DFT results

Within DFT (r2SCAN), a (103) slab of tetragonal intermetallic V3Au2 (space group I4/mmm, #139) (terminated by V over V and Au and, on the other side, terminated by V over Au) is found to have an avg. surface energy γs of 1.80 J/m² and an average isotropic surface stress (positive = tensile) of 1.4 N/m.
Within hybrid DFT (HSE06), antisite La on the Ba sublattice in tetragonal BaLa2ZnS5 (barium lanthanum zinc sulfide) (space group I4/mcm, #140) is found to have a donor level (+1/0) above Ev of 2.32 eV and a donor level (+1/0) below Ec of 0.02 eV.
Within r2SCAN+rVV10 with HSE06 band edges, antisite Sb on the Sn sublattice in chalcopyrite MgSnSb2 is found to have a donor level (+1/0) above Ev of 0.70 eV and a donor level (+1/0) below Ec of 0.32 eV.
The (101) surface of BaZnS2 (space group Pnma) (ending in Zn over Ba, from the bulk band edges) was studied in hybrid DFT (HSE06), where its valence band maximum below the vacuum level equals 5.27 eV.
Within DFT (r2SCAN), a disordered solid solution of Nb0.75Mn0.25B2 (space group P6/mmm, #191) is found to have a mixing energy of 5.4 meV atom⁻¹, a solid-solution interaction parameter W of 0.087 eV per shared site, a crystal density of 6.40 g/cc and a volume expansion relative to Vegard's rule of 2.2 %.
Within r2SCAN+rVV10, a (001) slab of monoclinic C6H8CdI2N4 (space group C2/c, #15) (terminated by H over CH, from the bulk band edges) is found to have an electron affinity of 1.41 eV.
A N-for-Se substitution in orthorhombic Bi2Se3 (space group Pnma, #62) (Wyckoff 4c, x = 0.22, y = 0.25, z = 0.3) was studied in r2SCAN+rVV10 with HSE06 band edges, where its triple donor level (+3/+2) above Ev equals 0.13 eV and its triple donor level (+3/+2) below Ec equals 1.40 eV.
Within r2SCAN with HSE06 band edges, a W-for-As substitution in trigonal CaAs2O6 (space group P-31m, #162) (remark: further charges may be stable) is found to have an unpaired-electron count n_unp at a net charge of +1 of 0.00 and an unpaired-electron count n_unp at a net charge of 0 of 1.
Within DFT (r2SCAN), a (11-20) slab of trigonal MgZn7O8 (magnesium zinc oxide) (space group P3m1, #156) (terminated by Zn4O4 over MgZn3O4, from the bulk band edges) is found to have an electron affinity of 4.78 eV.
A (110) slab of tetragonal intermetallic PtPb3Bi (space group P42/mnm, #136) (terminated by Bi over 4 Pb) was studied in r2SCAN+rVV10, where its directionally averaged tensile surface stress equals 0.8 N/m.
A Cl-for-S substitution in 2H-MoS2 (space group P63/mmc, #194) was studied in hybrid DFT (HSE06) (remark: further charges may be stable; The perfect crystal gains by a distortion that a defect or a carrier set off in another calculation, so it is probably unstable at 0 K, and these numbers are for the undistorted form), where its emission linewidth at 300 K for hole capture by the 0 charge state equals 0.29 eV.
Within hybrid DFT (HSE06), a H–Ca defect pair (H_{i}–Ca_{La}) in rhombohedral LaAlO3 (space group R-3c, #167) is found to have a binding energy (positive if bound) for neutral pair from neutral constituents of 5.54 eV.